Simulation summary

formula  space group  system  functional  remark  result
FeCrSi  F4̄3m  -  DFT-r2SCAN  -  a 5.311 Å
Co₂RhRb₂S₄  Fmmm  Fe_Co, site fraction 1/8  GW (G₀W₀@r2SCAN)  -  calculated widest band gap in the vicinity of the Fermi level 0.627 eV; calculated HOMO-LUMO gap 0.627 eV
Al₃FeZr₃Si₂ (101̄0) surface  P6̄2m  22.8 Å thick film  DFT-r2SCAN  -  surface energy 1.6 J/m^2
Cu3AsS4  I-42m  Zn substituting for As, 1 in 5  DFT-HSE06  -  electronic DOS in a window of about ±0.4 eV centered on the Fermi energy 0.316 states/eV per atom
Rh3In4  R-3m  -  DFT-r2SCAN  -  average volume per atom 18 A^3/atom
ZnMn₂C (112̄0) surface  R3̄m  5.6 Å thick film  DFT-PBEsol  -  mean NN distance 2.037 Å; film thickness t from the outermost nuclear positions 4.268 Å; minimum interatomic distance 1.852 Å
Y₂SrTe₄ (010) surface  Cmcm  14.2 Å thick film  DFT-r2SCAN  -  conduction band minimum below the vacuum level 5.2 eV
HCdOF (100) surface  Pmn2₁  12.1 Å thick film  DFT (LDA)  -  calculated lowest direct band-gap energy E_dir 1.863 eV
Fe11Si5  Pm-3m  Co substituting for Fe (next to 3 Fe and 5 Si), 1 in 22  DFT-HSE06  doubtful: it includes the strain energy of another functional's geometry  substitution energy -1.0 eV
chalcopyrite MgSiP₂  -  Nb_Si, site fraction 1/10  PBEsol+DMFT  -  largest lasting magnetic moment of any d shell in the paramagnetic regime 0.898 μB; largest instantaneous d-shell moment m_inst 1.801 μB
NiCoRh₈  P2/m  -  DFT-r2SCAN  -  electronic DOS in a window of about ±0.4 eV centered on the Fermi energy 1.243 states/eV per atom; spin polarisation near the Fermi level -6.74 %; highest spin moment of any atom 2.175 μB
AlZnY₂  Amm2  V_Zn⁰, periodic cell with 24 atoms  DFT-r2SCAN  -  electronic DOS in a window of about ±0.4 eV centered on the Fermi energy 0.955 states/eV per atom
In₃NPSb  Cm  P_N⁰ (site 2 of 2), periodic cell with 36 atoms  DFT-PBEsol  -  electronic DOS in a window of about ±0.4 eV centered on the Fermi energy 0.140 states/eV per atom
Ga₇N₃Sb₄  R3  -  PET-OMAD-S (machine-learned potential)  -  second-order elastic constant C44 32.42 GPa; largest normal-mode wavenumber at the simulation cell's Brillouin-zone center 502.5 cm⁻¹; νH 0.283; longitudinal sound velocity vl (polycrystalline) 4.704 km s⁻¹; transverse elastic wave velocity in the polycrystal 2.588 km s⁻¹; Debye temperature from elastic constants 320.4 K
RhNaRb₂Cl₆ (101̄0) surface  P3̄m1  6.0 Å thick film  DFT-HSE06  -  calculated E_gap 3.7 eV
In₂Se (0001) surface  P6₃/mmc  16.9 Å thick film  DFT-HSE06  -  calculated E_gap 0.0 eV
ordered PbSnSe₀.₅STe₀.₅  Amm2  -  rVV10  -  largest normal-mode wavenumber at the simulation cell's Brillouin-zone center 239.8 cm⁻¹
AlMoTa₂N₂  P4/nmm  Zn_Al, site fraction 1/8  DFT-r2SCAN  doubtful  substitution energy 0.2 eV
CoMgB (101) surface  P4/nmm  11.9 Å thick film  MACE-MPA-0 (machine-learned potential)  -  surface energy 1.7 J/m^2
Ni₂CoFe₆Mn₆  Cm  -  DFT-r2SCAN  doubtful: the cell isn't fully relaxed  total magnetic moment per atom 2.8 μB per atom
inverse perovskite TlCa₃N  -  Na_Ca, site fraction 1/24  DFT (LDA)  doubtful: it includes the strain energy of another functional's geometry  substitution energy 1.5 eV
ZnSr₂O₃ (001) surface  C2/c  5.9 Å thick film  optB88-vdW  doubtful: it includes the strain energy of another functional's geometry  surface energy 1.2 J/m^2
ordered Sn₁.₅Ge₀.₅SiN₄  R3m  Sn_Si⁰ (4-fold site), 28-atom supercell, referenced to the pure elements  DFT-PBEsol  -  defect formation energy 2.1 eV
half-Heusler MgLiN (110) surface  -  8.8 Å thick film  DFT-HSE06  -  ionisation energy 4.6 eV
NaCl-type ScS  -  -  SG4  -  electronic DOS in a window of about ±0.4 eV centered on the Fermi energy 0.518 states/eV per atom
HfKCl₃  P6₃/mmc  -  DFT-r2SCAN  -  average volume per atom 26 A^3/atom
BaPdGe  P213  -  DFT-PBEsol  -  calculated E_gap 0.0 eV
AlGa₂AsS₃  Cm  -  rSCAN  doubtful: it includes the strain energy of another functional's geometry  ΔEf -0.8 eV per atom
Cd4S3Se  Pmn21  (010) surface, 14.4 Å film  DFT-r2SCAN  -  ionisation energy 6.1 eV
In2Te2S3  C2/m  -  r2SCAN+D4  doubtful: it includes the strain energy of another functional's geometry  excess enthalpy over a mechanical mixture of C2/m In₂Te₅ and C2/m In₂S₅ -26.33 meV atom⁻¹
Li2ScMnS4  P2/m  neutral Li-on-Mn antisite, 32-atom cell, from the pure elements  DFT-r2SCAN  -  defect formation energy 0.2 eV
HfTa3C4  Cmmm  neutral O interstitial, 32-atom cell, from the pure elements  SevenNet-0 (machine-learned potential)  -  defect formation energy 0.2 eV